Formula; System; Theory; Remark; E − E_rutile [meV per formula unit]
α-PbO2-type TiO2 with 2 W for Ti and 1 Ti vacancy in 8 formula units; lowest-energy configuration found, zero stress; DFT-LDA; "the same calculation in r2SCAN+rVV10 missed its lab check; these methods wrongly put other TiO2 phases below rutile; the α-PbO2-type cell's phonons weren't tested"; 28.9
α-PbO2 form of TiO2 co-doped on the Ti sublattice with 1 Nd and 1 Ta per 8 formula units; lowest-energy configuration found, zero stress; DFT-LDA; "the same calculation in r2SCAN+rVV10 missed its lab check; functionals give different forms of the rutile cell; the α-PbO2-type cell is partly reconstructed; these methods wrongly put other TiO2 phases below rutile; the α-PbO2-type cell's phonons weren't tested"; -178.1
TiO2 (anatase, 16 f.u.) with Al on 1 of the Ti sites and 1 H in interstitial positions; lowest-energy configuration found, zero stress; r2SCAN+rVV10; "this method missed its lab check; the rutile cell can't hold a distortion that may lower it; these methods wrongly put other TiO2 phases below rutile"; 9.9
α-PbO2-type TiO2 with 1 La for Ti and 1 Ta for Ti in 8 formula units; lowest arrangement found, stress-free; HSE06 on r2SCAN+rVV10 geometries; "the same calculation in r2SCAN+rVV10 missed its lab check; the rutile cell is partly reconstructed; the α-PbO2-type cell is partly reconstructed; these methods wrongly put other TiO2 phases below rutile; the α-PbO2-type cell's phonons weren't tested"; -42.8